Calculated properties

r2SCAN on HSE06 geometries gives a substitutional tungsten impurity (W_C) in diamond (carbon) (charge +1, spin 1/2, about D2d symmetry, nucleus: C with 4 C at 1.53 to 1.55 Å, 4.38 Å from the atom with the most spin, mean of 8 alike) (remark: in a test radical the isotropic part was over 25% off the all-electron value) an isotropic ¹³C hyperfine coupling constant of 1.39 MHz and an axial component b of the carbon-13 hyperfine tensor (A∥ = a + 2b) of 0.24 MHz.
RPBE//r2SCAN+rVV10 predicts that the ligand transfer F* + BCl3 → Cl* + BFCl2, which hands Cl to a top Mg atom (originally bonded to 5 F) on MgF2(110) (1.58 nm² cell) (remark: not checked against measurements; the ligand ends on another atom) has a reaction energy from the most stable bound state found to the separated products of -0.04 eV.
CCSD(T)//ωB97X-D3(BJ) predicts that gaseous MnMe(CO)3 (name: tricarbonyl(methyl)manganese) (remark: not checked against measurements; a ground state's spin is unsure) has a vertical ionisation energy (VIE) of 8.60 eV.
RPBE on rescaled r2SCAN geometries predicts that B trapped at a vacancy of Si in Mo3Si in Pm-3n (remark: not checked against measurements) has a log10 of the vacancy concentration per host atom required to trap 50% of the B at 100 °C of -65.9, a log10 of the vacancy concentration per host atom required to trap 50% of the B at 400 °C of -36.7 and a log10 of the vacancy concentration per host atom required to trap 50% of the B at 800 °C of -23.1.
r2SCAN+rVV10 predicts that a gain peak (mostly the O-H stretch of OH bonded to Si) in the infrared difference spectrum (after less before, reacting groups only, field normal to the surface, 20 cm-1 line width) of the step Hf-O-H* + TiCl4 → Hf-O-TiCl3* + HCl (earlier: HfCl4 binds at O-H and loses Cl as HCl, then H2O replaces the grafted group's Cl with OH, releasing HCl (three times)) on α-cristobalite SiO2(101) with 4.9 single silanols per nm² (1.6 nm² cell) (remark: not checked against measurements; the product may have lower forms) has a per-cell gain in infrared absorption intensity, given as that of one equally tall line of 1.4 km/mol.
DD-PBE0 on HSE06 geometries gives the aluminum–aluminum complex (Al_Si–Al_Si) in 3C-silicon carbide in F-43m (3C polytype, charge -1, spin 1/2, about C2v symmetry, nucleus: Al with 4 C at 1.96 to 2.01 Å, part of the defect, 2.01 Å from the atom with the most spin, mean of 2 alike) an aluminum-27 nuclear quadrupole coupling eQV_zz/h of 8.21 MHz and a ∫(ρ↑ − ρ↓) dV over the atom's Voronoi cell of 0.030 electrons.
optB88-vdW//rev-vdW-DF2 gives SiH2I adsorbed on the C6H6-precovered, Si-terminated C54-TiSi2(111) surface (1.7 C6H6/nm²) (A = 1.82 nm²) (remark: the same calculation in rev-vdW-DF2 missed its lab check on clean surfaces; the clean surface's cell may differ in width) an adsorption energy difference from the bare surface (positive if weaker) of -0.20 eV.
r2SCAN meta-GGA predicts that an In atom (bonded to 5 O; to 6 O without the defect; 2.34 Å from the defect) at an O vacancy (charge +2; the missing O was bonded to 4 In; nearest metals In at 2.0 Å, In at 2.3 Å, In at 2.3 Å, In at 2.4 Å and Ga at 3.8 Å) in amorphous 2:3:1 indium-gallium-zinc oxide (remark: such values missed their lab check, which had only other elements; a learned potential made the glass; includes a lasting rearrangement of the glass) has a ¹¹⁵In nuclear quadrupole coupling constant (C_Q) of -97 MHz and an electric field gradient asymmetry parameter of 0.74.
HSE06 hybrid DFT gives the aluminum–yttrium complex (Al_Ge–Y_Ge) in alpha-quartz germania in P3_121 (charge -1, spin 1/2, about C1 symmetry, nucleus: Al with 4 O at 1.72 to 1.81 Å, part of the defect, 1.81 Å from the atom with the most spin) an aluminum-27 nuclear quadrupole coupling eQV_zz/h of 12.3 MHz, an asymmetry parameter η of 0.52, a ∫(ρ↑ − ρ↓) dV over the atom's Voronoi cell of -0.009 electrons, a s-orbital spin population in the atom's PAW sphere of -0.003 electrons, a p contribution to the site's PAW-sphere spin magnetisation of -0.007 electrons and an integrated d spin density inside the atomic PAW sphere of -0.002 electrons.
HSE06 on r2SCAN geometries gives an O atom (bonded to 4 Zn at 2.01 to 2.11 Å) in amorphous In-Zn-O with In:Zn = 1:5 (no defects, quench #6) (remark: such values missed their lab check; a learned potential made the glass) a NQCC C_Q for ¹⁷O of 2.85 MHz.
HSE06 ΔSCF on r2SCAN+rVV10 geometries gives an O atom (bonded to N, and to Ga of the surface) of intact adsorbed N2O on bare GaN(10-10) surface (adsorbed at an areal density of 1.01/nm²) (remark: its lab check passed, but had no case like this) an O 1s core ionization energy (relative to the vacuum level of the surface with no adsorbate, calibrated using one experimental peak) of 536.36 eV.
harmonic transition-state theory on RPBE//rev-vdW-DF2 gives SiH4* dissociation into SiH3* and H* on Si-terminated NiSi2(111) with 7.8 preadsorbed Cl atoms per nm² (A = 1.15 nm²) (remark: the surface itself rearranges; the layer rearranges into a higher form than its reference, and a lower one may exist) a log10 kf(200 °C) in s⁻¹ of -17.1, a log10 kf(300 °C) in s⁻¹ of -12.3, a log10 kf(400 °C) in s⁻¹ of -8.9, a base-10 logarithm of the per-site reverse rate constant in s⁻¹ at 300 °C and unit coverages of 7.6 and a log10(reaction probability per collision from the gas) at 300 °C, site blocking by the layer ignored of -26.2.
CCSD(T)//ωB97X-D3(BJ) predicts that the gas-phase dissociative electron attachment e⁻ + MoCl4(OH) → MoCl3(OH) + Cl⁻ (remark: not checked against measurements; some of this molecule's thresholds have a large triples correction) has a thermochemical threshold at 0 K of -1.30 eV.
r2SCAN + one-dimensional multiphonon theory with HSE06 coupling predicts that substitutional zinc on the hafnium site (Zn_Hf) in HfZrO4 (HZO) in Pc (net magnetization 1 μB (q = -1), 0 μB (q = -2)) (remark: one charge is never the lowest (negative U); the host also self-traps holes; from an extrapolated curve; near or past the s-wave limit, so it only shows fast capture; such values missed their lab check badly, and real capture can be far faster) has a hole-capture cross section of the -2 charge state at 300 K, direct multiphonon process of 1.5e-13 cm².
a mean-field microkinetic model on r2SCAN+rVV10//rev-vdW-DF2 (worse than guessing on published processes) predicts that thermal ALD of Mo5Si3 on Si-terminated Mo5Si3(110) from Mo(CO)6, then SiH2I2 (doses: 10 Pa for 2 s then 100 Pa for 10 s, with 5 s purges) (remark: this model missed its lab check; growth from the precursor alone may be false; the model has no sink for the precursor's carbon, so any that stays limits growth; some by-products' volatility is assumed; unlimited, CVD-like growth from an endless supply of gas, off the film's composition) has a net growth per cycle of molybdenum at a deposition temperature of 400 °C of 0.21 atoms/nm² and a net growth per cycle of silicon at a deposition temperature of 400 °C of 0.43 atoms/nm².
r2SCAN meta-GGA gives a Zn atom (bonded to 4 O; 2.47 Å from the defect) at interstitial H (charge -1; as H on metal; nearest metals In at 1.8 Å, Zn at 2.5 Å, Ga at 2.9 Å, In at 3.1 Å and Ga at 3.1 Å) in a-InGaZnO4 (cooling rate 3 K/ps) (remark: such values missed their lab check; a learned potential made the glass; usually not the lowest form at this charge; includes a lasting rearrangement of the glass; the sign means little, as η is near 1) a ⁶⁷Zn quadrupolar coupling constant C_Q of 23.4 MHz and an electric field gradient asymmetry parameter of 0.90.
PBE0-D3(BJ)//ωB97X-D3(BJ) gives gaseous TiF4(CO) (name: carbonyltetrafluorotitanium) (remark: not checked against measurements) an adiabatic EA with the anion optimized to a complex of weakly interacting fragments of 1.56 eV and an E(neutral) − E(anion) at the optimised anion geometry (weakly bound fragments) of 2.70 eV.
rev-vdW-DF2//r2SCAN+rVV10 predicts that the ligand transfer F* + SiHCl(CH3)2 → H* + SiFCl(CH3)2, which hands H to a top Ga atom (originally bonded to 5 F) on GaF3(01-12) at its fivefold site (2.01 nm² cell) (remark: not checked against measurements) has an adsorption energy of the reactant in the initial state, negative when bound of -1.02 eV, an overall reaction energy, separated reactants to separated products of -0.29 eV, a reaction energy with products still adsorbed, relative to the separated reactants of -0.83 eV and an energy of the desorbed gaseous product relative to its adsorbed state of 0.54 eV.
DFT (PBEsol) gives PtCoO2 (platinum cobalt oxide) in R-3m (delafossite structure, in shear on (0001) along [0-110], other stresses relaxed) (remark: the same calculation in r2SCAN missed its lab check) an ideal shear strength (ISS) taken as the first peak in true stress of 32.0 GPa.
DD-r2SCAN gives platinum diffusing interstitially in CuAu-I ordered InGaAs2 in P-4m2 (an ordered alloy, path: the lowest for long-range travel, charge 0) (remark: a rival form or path lies close; not checked against measurements) a migration volume ΔVm = ∂Em/∂P of -0.9 Å3, a biaxial strain sensitivity of the activation energy for migration, (001) plane, tension positive of 15 meV/%, a smallest (signed) strain coefficient of the migration barrier over all orientations, uniaxial tension along tetragonal [100] of -30 meV/% and a largest (most positive) strain coefficient of the migration barrier over all orientations, uniaxial tension along tetragonal [100] of 45 meV/%.
optB88-vdW predicts that SnS2 (tin disulfide) in P-3m1 (1T, (0001)[-1100] shear, other stresses relaxed) (remark: the indices depend on the axes' setting, which may be turned 180° about c from the usual one) has a true shear stress τ at γ = 1.4% of 0.14 GPa, a true shear stress τ at γ = 3.5% of 0.38 GPa, a true shear stress τ at γ = 7% of 0.74 GPa, a true shear stress τ at γ = 10.5% of 0.97 GPa, a true shear stress τ at γ = 12.2% of 1.01 GPa and a true shear stress τ at γ = 14% of 0.99 GPa.
ωB97M-V/SMD//B3LYP-D4 gives the solution-phase reaction HF + Zr(OH)(OSiH3)3 → SiH3(OH) + ZrF(OH)(OSiH3)2 (solvent: water) (purely implicit solvation in pure water, undissociated molecules at 1 M) (remark: checked against only a few measurements; the continuum hydrates HF too weakly) a free energy of reaction ΔGr (T = 25 °C) of -35.4 kJ mol⁻¹ and a reaction energy (electronic, no ZPE or thermal corrections) of -33.1 kJ mol⁻¹.
r2SCAN meta-GGA predicts that an O atom (bonded to 1 In and 3 Zn; 2.82 Å from the defect) at an O vacancy holding one H (charge +1; as H on metal; the missing O was bonded to 2 In and 2 Zn; nearest metals Zn at 1.9 Å, In at 2.0 Å, Zn at 2.3 Å, In at 2.4 Å and Zn at 3.3 Å) in amorphous In-Zn-O with In:Zn = 1:2 (remark: such values missed their lab check; a learned potential made the glass) has a NQCC C_Q for ¹⁷O of 1.56 MHz and an electric field gradient asymmetry parameter of 0.80.
PBEsol on r2SCAN geometries predicts that vacancy-assisted hafnium migration in ZrC (zirconium carbide) in Fm-3m (occupying the Zr lattice site, associated with a missing Zr atom) (remark: not checked against measurements; a lower resting form isn't counted; a lower path may be missing; activation energies built on it missed their lab check) has a 3D migration barrier of 4.98 eV and an energy of the highest solute–vacancy exchange transition state above the lowest-energy solute–vacancy pair of 4.98 eV.
DFT-LDA gives a perovskite (CaTiO3)_8 cell with 1 O missing and Na occupying 2 of the Ca positions (most favorable arrangement found, cell and ions relaxed, space group P1, pseudo-cubic axes with a ≤ b ≤ c, monodomain fixed-strain response at 0 K) (remark: the same calculation in r2SCAN+rVV10 missed its lab check; the perovskite cell's tilts and polarity may come from its cation order; the cell is polar, so this may be a frozen ferroelectric's response; r2SCAN+rVV10 overestimates undoped CaTiO3's permittivity) a mean zero-frequency dielectric permittivity ε(0) of 106, a static κ along the a axis of 82.3, a zero-frequency dielectric constant for E ∥ b of 73.2 and a static dielectric tensor component εcc of 162.
detailed balance with unit sticking on r2SCAN+rVV10//rev-vdW-DF2 gives Al(CH3)2F(ads) on NiAl(100) with Al termination (remark: the same calculation in rev-vdW-DF2 missed its lab check on binding energies; some starts fell apart, so it may be short-lived) a desorption rate constant at 200 °C, log10(k/s⁻¹) of -3.6, a desorption rate constant at 300 °C, log10(k/s⁻¹) of -0.1 and a desorption rate constant at 400 °C, log10(k/s⁻¹) of 2.4.
LAK on r2SCAN geometries predicts that a Zn atom (bonded to 4 O; 3.07 Å from the defect) at interstitial H (charge +1; as a hydroxyl; nearest metals Ga at 2.3 Å, Ga at 2.5 Å, Zn at 2.6 Å, Ga at 2.6 Å and Zn at 3.1 Å) in amorphous Ga-Zn-O with Ga:Zn = 5:1 (remark: such values missed their lab check; a learned potential made the glass) has a ⁶⁷Zn quadrupolar coupling constant C_Q of -11.8 MHz.
PBEsol ΔSCF on r2SCAN+rVV10 geometries predicts that a surface Si atom (bonded to F and 3 Si, and to N of the adsorbate; 1.3 Å below the adsorbate-free surface's top heavy atom) beside intact adsorbed pyridine on Si(111), with one F on each top Si atom (coverage 0.87 per nm²) (remark: an idealized termination) has a Si 2p3/2 core ionization energy (relative to the vacuum level of the surface with no adsorbate, calibrated using one experimental peak) of 107.25 eV and a ΔEB(Si 2p3/2) relative to the substrate line of 1.19 eV.
HSE06 ΔSCF on r2SCAN geometries gives an O atom (neighbours Zn at 1.91 Å (which has 3 O), Zn at 1.98 Å (4 O), Zn at 2.10 Å (4 O), In at 2.36 Å (5 O); 2.61 Å from the defect) at an O vacancy (charge 0; the missing O was bonded to 2 In and 2 Zn; nearest metals Zn at 1.8 Å, In at 2.2 Å, In at 2.2 Å, Zn at 2.4 Å and Zn at 3.1 Å) in amorphous In-Zn-O with In:Zn = 1:3 (remark: not checked against measurements; a learned potential made the glass; it may ionize in a larger cell) a ΔEB(O 1s) with respect to the pristine-film O average of 0.36 eV.
PBEsol on r2SCAN geometries predicts that Pd migration by the interstitial mechanism in HfC in Fm-3m (remark: not checked against measurements) has a 3D migration barrier of 2.38 eV, a formation energy of the highest transition state for Pd migration, referenced to bulk Pd of 9.16 eV, a true interstitial energy above the ground-state configuration on a host lattice site of 1.71 eV and an Em for the direct interstitial mechanism, solute never residing on a host site of 0.67 eV.
r2SCAN meta-GGA gives interstitial O in amorphous In-Ga oxide (In:Ga = 2:1) (at a site where it rests at charge 0 as a peroxide ion, with O bonded to Ga at 1.92 Å, In at 2.18 Å, and O bonded to In at 2.15 Å, In at 2.26 Å) (remark: a learned potential made the glass; not checked against measurements, and a related check on crystals missed; one site in one model) a charge-state transition level (0/2−) referenced to the VBM of 0.79 eV.
HSE06+D3(BJ) gives an S vacancy with added H near the interface of amorphous HfO2 on monolayer WS2 (1.5 Å into the monolayer WS2 from interface 1) (remark: one site in one model; shallow levels aren't counted; the passivant doesn't stay bonded at the defect; its depth differs with its charge) a stable defect charge at EF = EV of 1L-WS2 of 1 e and an equilibrium charge state (EF at the 1L-WS2 CBM) of -1 e.